DFT results

At the r2SCAN level, the (010) surface of CoCu2Al4 (Cm) (4.1 Å film) shows a DOS within ~0.2 eV of E$_F$ of 0.365 states/eV per atom and a largest on-site spin moment of 1.639 μB.